DFT results

When orthorhombic Cu2HgGeSe2Te2 [Fmm2] is calculated with TM (remark: doubtful: it includes the strain energy of another functional's geometry), the energy of formation is -0.1 eV per atom.
When rhombohedral Ag2TlPBr6 [R-3] is calculated with optPBE-vdW, the energy of formation is -0.6 eV per atom.
When monoclinic Ca4ClF7 [Pm] is calculated with hybrid DFT (HSE06), the energy of formation is -3.8 eV per atom.
When orthorhombic HfTi2Ag2NiAl3 [Amm2] is calculated with r2SCAN+rVV10, the energy of formation is -0.3 eV per atom.
When hexagonal Sc3Y2GaN6 [P-6m2] is calculated with r2SCAN+D3(BJ), the energy of formation is -1.7 eV per atom.
When Ge2TeS2 [Cc] is calculated with N12, the energy of formation is -0.2 eV per atom.
We ran DFT (LDA) on rhombohedral Sc2SiGeSe6 [R3] and found that its energy of formation is -1.0 eV per atom.
We ran DFT (PBEsol) on rhombohedral Ca2Co3Pt [R-3m] and found that its energy of formation is -0.2 eV per atom.